DFT results

Cu2CdSiTe2S2 [Fmm2] / HSE06 with spin–orbit coupling / undoped conductivity over relaxation time (a, 600 K): 0.00012 ×10¹⁸ per Ω m s / undoped conductivity over relaxation time (a, 900 K): 0.011 ×10¹⁸ per Ω m s / undoped conductivity over relaxation time (b, 600 K): 5.2e-05 ×10¹⁸ per Ω m s / undoped conductivity over relaxation time (b, 900 K): 0.0042 ×10¹⁸ per Ω m s / undoped conductivity over relaxation time (c, 600 K): 5.6e-05 ×10¹⁸ per Ω m s / undoped conductivity over relaxation time (c, 900 K): 0.0045 ×10¹⁸ per Ω m s
BaMnSnF6 [P3] / r2SCAN+U (remark: without LO-TO splitting) / highest zone-center phonon frequency: 420 cm-1
PbO2 [C2/m], electrons / r2SCAN with spin–orbit coupling (remark: The undoped crystal's own electrons and holes change the coefficient by 10 μV/K or more up to 10¹⁸ per cm³ at 300 K, up to 10¹⁹ at 600 K and up to 10¹⁹ at 900 K, and the second set's often at heavier doping and lower temperature too. Those values hang on the gap, and on giving electrons and holes the same relaxation time. r2SCAN usually makes a gap too narrow. HSE06 gives these bands a gap of 0.77 eV) / Seebeck coefficient at 900 K (doping 1e+18 per cm³): -101 μV/K / Seebeck coefficient at 900 K (doping 1e+19 per cm³): -102 μV/K / Seebeck coefficient at 900 K (doping 1e+20 per cm³): -86 μV/K
Li7VN4 (lithium nitridovanadate) [P42/nmc] / r2SCAN / mean phonon frequency (Li): 438 cm-1 / mean phonon frequency (V): 399 cm-1 / mean phonon frequency (N): 490 cm-1
TiFe6Ge6 [P6/mmm] / r2SCAN (remark: may be too low, without LO-TO splitting) / highest phonon frequency: 340 cm-1
NaBa3NbO6 [R-3c], at 600 K / r2SCAN / lattice thermal conductivity (a): 1.6 W/(m K) / lattice thermal conductivity (b): 1.6 W/(m K) / lattice thermal conductivity (c): 1.9 W/(m K)
double perovskite barium nickel tungstate, at 600 K / r2SCAN+U / cubic forces at classical thermal displacements percent of harmonic: 22 / four phonon percent of heat carrying phonons scattering: 13 / tunnelling percent of conductivity: 12
GdOBr (gadolinium oxybromide) [P4/nmm], at 300 K / r2SCAN+rVV10 / median speed (heat carriers along the worst direction): 0.80 km/s / median lifetime (heat carriers along the worst direction): 7.8 ps